Simulation summary

monoclinic hafnium oxide, oxygen divacancy (V_O–V_O), in its lowest form at each charge
functional: DD-r2SCAN
remark: not checked against measurements
relaxation volume at charge +1, Fermi level at the top of the valence band: -3.4 Å3
relaxation volume for q = +1, EF at the CBM: -2.1 Å3

PdSi [Pnma], off-center O on Si's site
functional: r²SCAN
relaxation volume in a 192-site supercell: 0.5 Å3
minimum interatomic distance between the defect atom and Si: 1.72 Å
O defect-atom offset from the site center, Δr: 1.00 Å
Bader charge on the O point-defect atom: -1.62 e

sphalerite (zinc sulfide), Na-on-Zn substitution, in its lowest form at each charge
functional: DD-r2SCAN
remark: not checked against measurements
relaxation volume at charge -1, Fermi level at the top of the valence band: 11.2 Å3
relaxation volume for q = -1, EF at the CBM: 1.3 Å3
rate of change of the formation energy with equibiaxial tensile strain in (001), charge -1, Fermi level at the top of the valence band: -45 meV/%
formation energy strain slope, uniaxial tension ∥ [110], q = -1, EF − E_VBM = 0: -23 meV/%

MgO (magnesium oxide), vacancy–Li defect pair (V_Mg–Li_Mg), in its lowest form at each charge
functional: DD-r2SCAN
remark: the pair may not be bound; not checked against measurements
relaxation volume at charge -2, Fermi level at the top of the valence band: 4.8 Å3
relaxation volume for q = -2, EF at the CBM: -16.0 Å3